Computed values

Q: What does the RPA on formation and cohesion (on r²SCAN's orbitals) give for AsPZn (I2₁2₁2₁, orthorhombic)?
A: The E_coh (RPA) is 2.60 eV per atom.